Simulation summary

Formula, Case, Method, Remark, d_TS(Mo–O) of the bond formed in the reaction [Å], d_TS(H–Al) of the bond formed in the reaction [Å], Mo–H separation at the saddle point for the bond that breaks [Å], Minimum possible magnitude of the transition state's imaginary frequency [1/cm]
amorphous Al2O3 film surface with an areal OH density of 7.2/nm², "reaction MoCp2H2 → MoH(C5H5)2* + H* (MoCp2H2 = bis(cyclopentadienyl)dihydridomolybdenum), 1.11 nm² supercell", r2SCAN+rVV10, one patch of a glass that a learned potential made; the slab has a lower form, 2.87, 1.63, 2.78, 95